Computed values

According to Boltzmann equation in r²SCAN, La3SbN2 (#11) (temperature: 300) has a r2SCAN BTE lattice thermal conductivity at room temperature, averaged over x, y and z of 2.36 W m-1 K-1, a lattice contribution to the thermal conductivity along the least conducting axis at room temperature, calculated by solving the BTE with the r²SCAN functional of 1.05 W m-1 K-1, an anisotropy factor κ_lat(max)/κ_lat(min) at room temperature from the BTE with the r2SCAN meta-GGA of 4.27, an average phonon broadening relative to mode frequency at room temperature from the BTE with the r2SCAN functional of 1.80 % and an off-diagonal fraction κ_OD/κ_L at room temperature (BTE, r2SCAN) of 6.43 %. At the Boltzmann equation in r²SCAN+rVV10 level, SiTe (Cmc21) (temperature: 300) shows a r2SCAN BTE lattice thermal conductivity at room temperature, averaged over x, y and z of 9.37 W m-1 K-1, a lattice contribution to the thermal conductivity along the least conducting axis at room temperature, calculated by solving the BTE with the r²SCAN functional of 1.46 W m-1 K-1, an anisotropy factor κ_lat(max)/κ_lat(min) at room temperature from the BTE with the r2SCAN meta-GGA of 9.55, an average phonon broadening relative to mode frequency at room temperature from the BTE with the r2SCAN functional of 0.78 % and an off-diagonal fraction κ_OD/κ_L at room temperature (BTE, r2SCAN) of 0.26 %. According to Boltzmann equation in r²SCAN, MgCu2SiSe4 (#31) has a r2SCAN BTE lattice thermal conductivity at room temperature, averaged over x, y and z of 3.52 W m-1 K-1, a lattice contribution to the thermal conductivity along the least conducting axis at room temperature, calculated by solving the BTE with the r²SCAN functional of 3.08 W m-1 K-1, an anisotropy factor κ_lat(max)/κ_lat(min) at room temperature from the BTE with the r2SCAN meta-GGA of 1.21, an average phonon broadening relative to mode frequency at room temperature from the BTE with the r2SCAN functional of 2.35 % and an off-diagonal fraction κ_OD/κ_L at room temperature (BTE, r2SCAN) of 3.63 %. At the Boltzmann equation in r²SCAN+rVV10 level, Zn5TeSe4 (#82) (temperature: 300) shows a r2SCAN BTE lattice thermal conductivity at room temperature, averaged over x, y and z of 13.20 W m-1 K-1, a lattice contribution to the thermal conductivity along the least conducting axis at room temperature, calculated by solving the BTE with the r²SCAN functional of 13.04 W m-1 K-1, an anisotropy factor κ_lat(max)/κ_lat(min) at room temperature from the BTE with the r2SCAN meta-GGA of 1.02, a mode-averaged phonon linewidth normalized by frequency at room temperature in r2SCAN with van der Waals corrections of 1.0 % and an off-diagonal fraction κ_OD/κ_L at room temperature (BTE, r2SCAN) of 1.39 %. At the Boltzmann equation in r²SCAN level, stannite HgCu2SiTe4 (temperature: 300) shows a r2SCAN BTE lattice thermal conductivity at room temperature, averaged over x, y and z of 2.50 W m-1 K-1, a lattice contribution to the thermal conductivity along the least conducting axis at room temperature, calculated by solving the BTE with the r²SCAN functional of 2.12 W m-1 K-1, an anisotropy factor κ_lat(max)/κ_lat(min) at room temperature from the BTE with the r2SCAN meta-GGA of 1.27, an average phonon broadening relative to mode frequency at room temperature from the BTE with the r2SCAN functional of 2.34 % and an off-diagonal fraction κ_OD/κ_L at room temperature (BTE, r2SCAN) of 3.31 %. At the Boltzmann equation in r²SCAN level, TaMg2N3 (#36) (temperature: 300, grain: 1) shows a r2SCAN BTE lattice thermal conductivity at room temperature, averaged over x, y and z of 33.72 W m-1 K-1, a lattice contribution to the thermal conductivity along the least conducting axis at room temperature, calculated by solving the BTE with the r²SCAN functional of 31.39 W m-1 K-1, an anisotropy factor κ_lat(max)/κ_lat(min) at room temperature from the BTE with the r2SCAN meta-GGA of 1.20, an average phonon broadening relative to mode frequency at room temperature from the BTE with the r2SCAN functional of 0.59 %, an off-diagonal fraction κ_OD/κ_L at room temperature (BTE, r2SCAN) of 0.44 % and an average lattice thermal conductivity at room temperature for a grain size of 1 nm (BTE, r2SCAN) of 1.18 W m-1 K-1.